Simulation summary

SrAgCuSi2 in I-4m2, Cd substituting for Ag, 1 in 5 by r2SCAN => electronic density of states near the Fermi level (within about 0.4 eV) 0.290 states/eV per atom
Pt₄S₂Se₃Te₃ in P1, Te_{Pt}⁰ center (next to 2 S and 4 Te), simulation box of 24 atoms by r2SCAN+D3(BJ) => electronic density of states near the Fermi level (within about 0.4 eV) 0.277 states/eV per atom
MgCd₂Zn₅O₈ in Pm, V_{Zn}⁰ center (site 3 of 5), simulation box of 32 atoms by optB88-vdW (remark: doubtful: the moment doesn't fit the electron count, so bands are partly filled on this k-mesh) => net spin magnetization integrated over the cell 1.741 Bohr magnetons, maximum local spin moment 0.485 Bohr magnetons
YScAuAg in F4̄3m by optPBE-vdW => electronic density of states near the Fermi level (within about 0.4 eV) 0.923 states/eV per atom